Simulation summary

amorphous InGaZnO4 generated with a cooling rate of 270 K/ps, Ga atom (bonded to 4 O; 2.92 Å from the defect) at an O vacancy (charge 0; the missing O was bonded to 2 In and 1 Ga; nearest metals In at 1.0 Å, In at 2.2 Å, Ga at 2.9 Å, Ga at 3.4 Å and Zn at 3.7 Å) by HSE06 on r²SCAN geometries (remark: such values missed their lab check; a learned potential made the glass; the structure isn't a minimum in HSE06) => quadrupole coupling C_Q of ⁷¹Ga 28.5 MHz
amorphous SiO2 surface with an OH density of 4.1 nm⁻², reaction O-H* + SiH4 → O-SiH3* + H2, 1.45 nm² cell, gas at 10 Pa by transition-state theory on HSE06-D3(BJ)//r²SCAN+rVV10 (remark: r2SCAN+rVV10 missed its lab check on sticking probabilities; one patch of a glass that a learned potential made; the slab has a lower form) => log10 of the net rate per site in s⁻¹, ignoring competing reactions (150 °C) -12.7, log10 of the net rate per site in s⁻¹, ignoring competing reactions (250 °C) -10.1, log10 of the net rate per site in s⁻¹, ignoring competing reactions (350 °C) -8.3, log10 of the net rate per site in s⁻¹, ignoring competing reactions (450 °C) -7.0
4H-SiC(000-1), with one H on each top C atom, recoil ejection of CH from the surface, kick along the outward normal to the group CH as a whole, which has 3 C-Si bonds to the surface and whose C lies 1.10 Å below the highest atom, 0.98 nm² cell at 0 K by r²SCAN+rVV10 on r²SCAN geometries (remark: not checked against measurements) => frozen-atom removal energy (to take neutral CH far away with every atom frozen) 10.64 eV
Cu [Fm-3m], Cl-P pair (Cl on Cu's site and P on Cu's site), 108-site supercell by r²SCAN (remark: the two sharing one site, which wasn't tried, may be lower) => Cl-P distance (in the most stable configuration found) 3.09 Å
Mn at the Σ3 (111) symmetric tilt boundary about [1-10] in bcc Mo, substituting for Mo, 5.82 solute atoms per nm² by LDA + Landauer transport (remark: the same calculation in r2SCAN missed its lab check on pure metals' clean boundaries; the functionals differ widely on the added resistance; what a magnetic solute adds depends strongly on the functional; the functionals differ on the solute's moment; may not be converged; its magnetic state is unsure) => specific resistance of one spin channel alone (spin up) 2.18 fΩ m², specific resistance of one spin channel alone (spin down) 2.18 fΩ m²
bare W(110), Mo(CO)6 adsorbed on a full inhibitor layer of butanal (bound by butanal → C4H7O* + ½ H2; 4.0 per nm²), less one molecule per cell,, 1.48 nm² cell by r²SCAN+rVV10 => shortest distance from the molecule's O to the surface's W 2.26 Å, height of the precursor's Mo above the undisturbed layer's top heavy atom 0.6 Å, net Bader charge of the adsorbed molecule -0.16 e
GaN (gallium nitride), Al–F defect pair (Al_Ga–F_N), in its lowest form at each charge by DD-r²SCAN (remark: its two charges lie on unlike sites or axes; not checked against measurements) => transition level above valence band (+2/0) 2.81 eV, pressure coefficient of the transition level's height above the valence band (+2/0) -5 meV/GPa, pressure coefficient of the transition level's depth below the conduction band (+2/0) 42 meV/GPa
amorphous Al2O3 with 7.2 OH per nm², reaction O-H* + WCl5 → O-WCl4* + HCl at a full inhibitor layer of (dimethylamino)trimethylsilane (bound by SiMe3(NMe2) + H* → SiC3H9* + C2H7N; 2.7 per nm²), 1.11 nm² cell, gas at 10 Pa by transition-state theory on rev-vdW-DF2//r²SCAN+rVV10 (remark: not checked against measurements; from a constrained structure, not a true saddle; one patch of a glass that a learned potential made; the slab has a lower form; with estimated vibrations) => log10 of the net rate per site in s⁻¹, ignoring competing reactions (250 °C) -10.3, log10 of the net rate per site in s⁻¹, ignoring competing reactions (400 °C) -8.1, log10 of the net rate per site in s⁻¹, ignoring competing reactions (550 °C) -6.7
solution-phase oxidation by HO2⁻ of the Ge–Si linkage in GeF3–SiH3 (a cluster mimicking SiGe, with water as solvent), 3 further explicit waters, etchant at 1 mol/L, multistep oxidation by PBE0-D3(BJ)/SMD//B3LYP-D4 (remark: this method missed its lab check; ωB97M-V's barriers for Ge and SiGe are far above those from measured etch rates) => Gibbs energy barrier at 25 °C (largest rise from the reactants or any minimum reached first) 56.2 kJ/mol, log10 of the Eyring rate per bond in s⁻¹ (25 °C, 1 mol/L of etchant) 2.9
H-capped Si(110) with H bonded 1:1 to the top-layer Si atoms, surface Si atom (bonded to 3 Si, and to O of the adsorbate; level with the adsorbate-free surface's top heavy atom) beside reacted acetic acid (turned into C2H5O2 (with H from the slab, on Si)), coverage 0.80 per nm² by r²SCAN on r²SCAN+rVV10 geometries (remark: other products may be lower) => Bader charge of Si (ground state) 0.81 e, Bader charge of Si (with the core hole, counting its charge) -0.36 e
cubic BN (boron nitride) [No. 216], Si at the B position (Si_B), charge +1, no free-carrier scattering, 1e20 defects/cm³ by r²SCAN + T-matrix and Boltzmann transport (remark: this method missed its lab check on dopants that give free carriers; the defect's scattering is probably a little low) => mean phonon-defect scattering rate from the force-constant change alone (3 THz) 0.014 ns⁻¹, mean phonon-defect scattering rate from the force-constant change alone (4 THz) 0.048 ns⁻¹, mean phonon-defect scattering rate from the force-constant change alone (6 THz) 0.27 ns⁻¹, mean phonon-defect scattering rate from the force-constant change alone (8 THz) 0.98 ns⁻¹, mean phonon-defect scattering rate from the force-constant change alone (12 THz) 6.5 ns⁻¹, mean phonon-defect scattering rate from the force-constant change alone (16 THz) 32 ns⁻¹
gaseous Mo(MeCp)(CO)⁺, triplet, cation of: carbonyl(methylcyclopentadienyl)molybdenum by PBE0-D3(BJ)//ωB97X-D3(BJ) (remark: the singlet is spin-contaminated, so the true gap is probably about twice this) => electronic energy of the singlet relative to the triplet 0.31 eV
aqueous-phase conversion of [In(H2O)6]³⁺ to [In(C5H7NO4)(H2O)3]⁺ by uptake of C5H7NO4²⁻ and loss of 3 H2O, ligand, in any protonation state: L-glutamate by ωB97M-V/C-PCM//B3LYP-D4 with no outer waters (remark: the same calculation in ωB97M-V/SMD missed its lab check) => log10 of the binding constant at 25 °C 43.9
HF-mediated Si–N bond cleavage in the Si(NH2)F2-NH2 cluster model of SiN_x in water, 3 further explicit waters, etchant at 1 mol/L, associative path by ωB97M-V/SMD//B3LYP-D4 (remark: this method missed its lab check) => Gibbs energy of the third intermediate relative to the separated reactants (adduct, 25 °C) -52.5 kJ/mol, Gibbs energy of the fourth transition state relative to the separated reactants (Si-F forms, 25 °C) -22.7 kJ/mol, Gibbs energy of the fourth intermediate relative to the separated reactants (adduct, 25 °C) -110.5 kJ/mol, Gibbs energy of the fifth transition state relative to the separated reactants (Si-N breaks, 25 °C) -58.1 kJ/mol, Gibbs energy of the product complex relative to the separated reactants (25 °C) -76.4 kJ/mol
polar orthorhombic (Pca2_1) ZrO2, Y on 6.25% of cation sites, compensating O vacancies on 1.56% of O sites, uncompensated O vacancies on 1.56% of O sites, stress-free, one quasi-random Zr30Y2O62 cell, single domain, axis 1 the long one and 3 along the polarization as counted from fluorite by r²SCAN+rVV10 (remark: not checked against measurements) => elastic constant C44 80 GPa, elastic constant C55 75 GPa, elastic constant C66 106 GPa
pristine W(110) compared with an amorphous Si3N4 surface carrying 4.3 NH2 and 4.3 NH groups per nm², initial uptake of tetrakis(dimethylamido)hafnium after the inhibitor trimethylamine (100 Pa; a layer with a one-molecule gap in each cell wherever it stays), precursor at 10 Pa by transition-state theory on rev-vdW-DF2//r²SCAN+rVV10 (no better than guessing on published processes) (remark: this method missed its lab check on sticking probabilities; first steps on ideal surfaces, not a film's selectivity; one patch of a glass that a learned potential made; the slab has a lower form; this approach missed its lab check on selectivity) => log10 of the uptake rate on W(110) over that on Si3N4 (150 °C) -10.0, log10 of the uptake rate on W(110) over that on Si3N4 (250 °C) -8.1, log10 of the uptake rate on W(110) over that on Si3N4 (350 °C) -6.8